First-principles data

With PBEsol+D3, we obtain for LiSrBi (P4/nmm) (remark: doubtful) a CBM effective mass of 0.15 m_0.
With r2SCAN+rVV10, we obtain for La at the Zr position in ZrWMo2S8 (P3m1) (1 out of 4) (remark: doubtful: the cells may differ in a second way, such as a distortion that only some of them made, so their differences needn't come from the stated change) a mean dopant-site bond length (CN = 6) of 2.769 Å.
With DFT-r2SCAN, we obtain for Hf at the Nb position (site 2 of 7) in Ti3Nb13 (Amm2) (3.85% Hf-doped) a lattice constant a of 6.623 Å, a cell length b of 9.292 Å, a unit cell dimension c of 9.350 Å, a mean dopant-site bond length (CN = 8) of 2.934 Å and a per-atom volume change ΔV/V0 of 0.831 %.
Calculations on BaMgGaSn2(100) (I-4m2) (9.4 Å thick) with MS0 yield a density of states N(E) averaged over approximately EF ± 0.2 eV of 0.430 states/eV per atom.
Calculations on Cd substituting for Pd (site 2 of 2) in Zr8RhPd3 (P4/mmm) (1 in 12) with DFT-r2SCAN yield a density of states N(E) averaged over approximately EF ± 0.4 eV of 0.716 states/eV per atom.
With SevenNet-l3i5 (machine-learned potential), we obtain for W substituting for Hf in Hf2AlGe4 (P-4m2) (1 in 8) an energy of substitution of 1.78 eV.
Calculations on Li at the Ca position in CaV2O5 (P21/m) (1 out of 4) with DFT-PBEsol (remark: doubtful: it relaxed to a cell whose proportions differ from the given one's by over 8%) yield a theoretical largest gap near EF of 2.466 eV and a theoretical highest occupied to lowest unoccupied eigenvalue gap of 0.000 eV.
Calculations on TiNb2Cu(110) (P4mm) (6.9 Å thick) with DFT-PBEsol yield a theoretical band-gap energy of 0.00 eV.
With vdW-DF3-opt2, we obtain for a free-standing 2D crystal of W2MoS4Te2 (remark: doubtful) an electron affinity (EA) of 3.63 eV.
With DFT (LDA), we obtain for Li2BaSrSb2(11-20) (P-3m1) (4.8 Å thick) a theoretical band-gap energy of 0.74 eV.
With DFT-HSE06, we obtain for neutral Xe at an interstitial site in CsTe2O6 (Fd-3m) (supercell size: 36 atoms, reference: pure elements) (remark: doubtful: it includes the strain energy of another functional's geometry) an E_form of 4.07 eV.
Calculations on P substituting for Se (site 3 of 3) in Sc6BSe5 (C2/m) (1 in 15) with DFT-HSE06 yield a density of states N(E) averaged over approximately EF ± 0.4 eV of 0.329 states/eV per atom.
Calculations on Zn3S2Te (Imm2) with SevenNet-0 (machine-learned potential) yield a Hill shear modulus of 18.68 GPa, a modulus of elasticity (Hill average) of 50.60 GPa, a Hill-averaged Poisson ratio of 0.355, a speed of sound (longitudinal, polycrystalline) of 4.226 km/s, a transverse sound velocity vt of the polycrystalline aggregate of 2.005 km/s and a Debye temperature derived from elastic moduli of 235.8 K.
Calculations on the (100) surface of PdCu3 (I4/mmm) (9.2 Å film) with TM (remark: doubtful: it includes the strain energy of another functional's geometry) yield a surface formation energy of 2.06 J m-2.
Calculations on MgCd2Zn3S6(10-10) (P31m) (11.7 Å thick) with MGGAC yield an electron affinity (EA) of 3.47 eV.
With MACE-MPA-0 (machine-learned potential), we obtain for ordered ZnS0.8Te0.2 (I-4) an enthalpy of formation of -0.72 eV/atom.
With OFR2, we obtain for a neutral Ti vacancy (next to 3 C, 2 N and 1 O) in Ti8C4N3O (R-3m) (32-atom cell) a density of states N(E) averaged over approximately EF ± 0.4 eV of 0.284 states/eV per atom.
Calculations on the (100) face of sodium carbodiimide (Na2CN2) (C2/m) (14.2 Å thick) with DFT (LDA) yield a theoretical band-gap energy of 2.28 eV.
With DFT-PBEsol, we obtain for SrAu2Cu (R-3m) a density of states N(E) averaged over approximately EF ± 0.4 eV of 0.305 states/eV per atom.
Calculations on the (101) surface of NbCu2 (I4/mmm) (10.5 Å film) with DFT-r2SCAN yield a density of states N(E) averaged over approximately EF ± 0.2 eV of 0.620 states/eV per atom.
With DFT-HSE06, we obtain for CuGaSnSe4 (I-4) a theoretical largest gap near EF of 1.433 eV and a theoretical highest occupied to lowest unoccupied eigenvalue gap of 1.433 eV. As measured, CuGaSnSe4 (tetragonal) has a band gap of 1.42 eV.
With DFT-r2SCAN, we obtain for L10 VPt(101) (6.6 Å thick) an average nearest-neighbor distance ⟨dNN⟩ of 2.618 Å, an extent of the slab's atomic coordinates along the surface normal of 4.362 Å and a minimum interatomic distance of 2.613 Å.
Calculations on Sc2GeN (P63/mmc) with DFT-PBEsol yield a second-order elastic constant C33 of 256.6 GPa, a second-order elastic constant C44 of 94.42 GPa, a Hill-averaged Poisson ratio of 0.220, a speed of sound (longitudinal, polycrystalline) of 7.158 km/s, a transverse sound velocity vt of the polycrystalline aggregate of 4.291 km/s and a Debye temperature derived from elastic moduli of 573.3 K.
With DFT-r2SCAN, we obtain for Bi at the Se position in Cu3SbSe4 (P-43m) (1 out of 16) an energy of substitution of 1.33 eV.
Calculations on ordered Sn0.125Ge0.125Si0.75 (Pmm2) with M08-HX yield a theoretical largest gap near EF of 2.779 eV and a theoretical highest occupied to lowest unoccupied eigenvalue gap of 2.779 eV.
With DFT-r2SCAN, we obtain for Re at the In position in orthorhombic lanthanum indium oxide (Pnma) (1 out of 8) a total magnetization of the cell of 2 μB.
Calculations on Pt5NiGeSi2(010) (Amm2) (17.3 Å thick) with HISS (remark: doubtful: it includes the strain energy of another functional's geometry) yield a surface formation energy of 1.80 J m-2.
Calculations on CaNi4AsP2 (P4/mmm) with DFT-PBEsol yield a density of states N(E) averaged over approximately EF ± 0.4 eV of 0.635 states/eV per atom.
With DFT-HSE06, we obtain for ZnMoN2(11-20) (P63/mmc) (4.3 Å thick) an E_vac − E_VBM of 4.60 eV.
With DFT-r2SCAN, we obtain for V3Rh2Pt3 (Pm) a density of states N(E) averaged over approximately EF ± 0.4 eV of 0.952 states/eV per atom.
Calculations on CoPt2Ni3 (Cm) with DFT-HSE06 yield a theoretical band-gap energy of 0.00 eV.
Calculations on V15Al (Pm-3m) with DFT (LDA) yield a density of states N(E) averaged over approximately EF ± 0.4 eV of 1.450 states/eV per atom.